[r²SCAN+D3(BJ)-ATM] Sc5GeS4 [I4/m], (110) surface, 11.7 Å film: electron work function = 2.60 eV
[HISS] InGa3Al3Sb7 [P1]: computed largest gap near EF = 1.508 eV, computed energy separation between the highest filled and lowest empty states = 1.508 eV
[PBEsol] PPt6Y2 [R-3m], (0001) slab, 11.3 Å film: E_surf = 1.16 J m-2
[SOGGA] Cr5Ir [P4/mmm], (110) slab, 6.0 Å film: computed band gap = 0.00 eV